With r2SCAN+D3(BJ)-ATM, we obtain for a sheet of ZrP2O6F2 (P-3m1) (3 layers) an E_vac − E_VBM of 8.31 eV.
With PBEsol, we obtain for the K5AuP2(11-20) surface (R-3m) (13.9 Å film) an E_vac − E_VBM of 2.39 eV.
Calculations on the (11-20) surface of Y2NiZnO6 (R-3) (5.4 Å film) with HSE06 yield an E_vac − E_VBM of 7.30 eV.
Calculations on the SiS2(110) surface (Pna2_1) (13.9 Å film) with HSE06 yield an E_vac − E_VBM of 6.94 eV.
Calculations on the R-Nb2O5(010) surface (9.6 Å film) with N12 yield an E_vac − E_VBM of 6.26 eV. When Nb2O5 (phase not stated) is measured, the ionisation energy is 7.79 eV.
Calculations on the CdZn3Te4(010) surface (Cm) (10.9 Å film) with HSE06 yield an E_vac − E_VBM of 5.71 eV.
With optPBE-vdW, we obtain for the SrCa3Ge2(110) surface (Pmc2_1) (12.8 Å film) an E_vac − E_VBM of 2.71 eV.
With r²SCAN, we obtain for the HgS(100) surface (Pmmn) (8.4 Å film) an E_vac − E_VBM of 6.00 eV. Measurements on HgS (phase not stated) find an ionisation energy of 5.9 eV (photoelectric threshold).
With PBEsol, we obtain for the AgCl(11-20) surface (R3m) (6.3 Å film) an E_vac − E_VBM of 6.42 eV. Experiment gives AgCl (Fm-3m) an ionisation energy of 6 eV (photoemission threshold).
With HSE06, we obtain for the (001) surface of orthorhombic CsO4I (Pnma) (14.4 Å film) an E_vac − E_VBM of 8.59 eV.
With HISS, we obtain for the BaMg2O3(100) surface (Immm) (7.1 Å film) an E_vac − E_VBM of 5.90 eV.
Calculations on the GeSc2Te4(100) surface (I-4m2) (5.9 Å film) with r²SCAN yield an E_vac − E_VBM of 5.08 eV.
With PBEsol, we obtain for the Mg2Sn2GeO8(100) surface (C2/m) (15.0 Å film) an E_vac − E_VBM of 6.46 eV.
Calculations on the HgZn2Te3(100) surface (I-4m2) (4.4 Å film) with PBEsol yield an E_vac − E_VBM of 5.11 eV.
Calculations on the (11-20) surface of CsRhSe2 (R3m) (7.8 Å film) with LDA yield an E_vac − E_VBM of 3.14 eV.
With HISS+SOC, we obtain for a neutral Se-on-Hf antisite (next to 2 S and 4 Se) in a sheet of HfSSe (36-atom cell) an E_vac − E_VBM of 6.86 eV.